Simulation summary

Within HSE06, v_Hf-Liᵢ in monoclinic HfO₂ (remark: the host may rearrange around v_Hf–Li_i(+1)) is found to have a net spin moment (charge +1) of 0 μB.
Within HSE06, B_C-v_Si in 3C-SiC in F4̄3m, #216 (remark: B_C–v_Si(+1) can rearrange into a lower defect) is found to have a net spin moment (charge +1) of 0 μB.
Within HSE06, Sr_Hf-Y_Zr in ZrHfO₄ in Pc, #7 (ordered alloy phase) (remark: the host may rearrange around Sr_Hf–Y_Zr(0)) is found to have a net spin moment (charge 0) of 1 μB.
Within HSE06, the point defect Mn_Ga in GaN is found to have a net spin moment (charge +2) of 2 μB, a net spin moment (charge +1) of 3 μB, a net spin moment (charge 0) of 4 μB and a net spin moment (charge -1) of 5 μB.
Within HSE06, F_O-v_Zr in m-ZrO₂ (remark: F_O–v_Zr can rearrange into a lower defect) is found to have a net spin moment (charge -3) of 0 μB.
N on Si's site next to interstitial Ni in diamond cubic Si in Fd-3m was studied in HSE06 (remark: the host may rearrange around N_Si–Ni_i(0)), where its net spin moment (charge 0) equals 1 μB.
F_O-S_O in beta-Ga₂O₃ was studied in HSE06 (remark: the host may rearrange around F_O–S_O(+5); F_O–S_O(+5) may not be converged), where its net spin moment (charge +5) equals 0 μB.
Within HSE06, N_O-Hᵢ in alpha-Al₂O₃ is found to have a net spin moment (charge +2) of 0 μB, a net spin moment (charge +1) of 1 μB, a net spin moment (charge 0) of 0 μB and a net spin moment (charge -2) of 0 μB.